We ran r²SCAN+rVV10+SOC on La2Au6Tl (P-3m1, No. 164) (on the lattice of La2Au6Al) and found that its DOS within ~0.2 eV of E_F is 0.419 states/eV per atom.

We ran AM05+U on Lu2NiZnO6 (C2/m, No. 12) and found that its calculated VBM–CBM gap is 1.2 eV.

When Pd9InSn2 (P4/mmm) is calculated with SevenNet-0 (machine-learned potential), the lowest q = 0 optical phonon frequency ν_opt (minus sign if imaginary) is 52.78 cm-1.

When Ca2Cu2ZnO2S2 (I4/mmm) (-1.5% biaxial strain in the (100) plane) is calculated with SevenNet-l3i5+D3(BJ) (machine-learned potential), the atomic volume is 14 Å3/atom.

When Cd2HgZnS4 (Pm, No. 6) is calculated with MACE-MPA-0 (machine-learned potential), the K_0 is 52 GPa.

When Cs3SF (Pm-3m, No. 221) (on the lattice of Rb3SF) is calculated with DFT (PBEsol), the median of the energy distribution of optical transitions is 6.524 eV.

We ran TPSS on MgAl (C2/m, No. 12) (remark: doubtful) and found that its average electron speed at the Fermi level is 10.27 10⁵ m/s.

We ran rev-vdW-DF2 on TaWMoS6 (Cm, No. 8) (+2% biaxial strain in the (001) plane, other dimensions held) and found that its DOS within ~0.2 eV of E_F is 0.321 states/eV per atom, its elastic strain energy is 5.790 meV/atom and its mean in-plane stress σ_∥ (positive = tensile) is 2.636 GPa.

When Hf3Ti3GeSi2 (P-62m, No. 189) is calculated with hybrid DFT (HSE06), the lowest q = 0 optical phonon frequency ν_opt (minus sign if imaginary) is 118.1 cm-1.

We ran PET-OMAD-S (machine-learned potential) on B2Al4N3As3 (Cm) and found that its ΔE_f is -0.4 eV atom⁻¹.

We ran DFT (r2SCAN) on SnMoSe4 (I41md, No. 109) and found that its ΔE_f is -0.3 eV atom⁻¹.

When a two-dimensional structure of B2NP is calculated with hybrid DFT (HSE06), the ionization potential is 6.1 eV.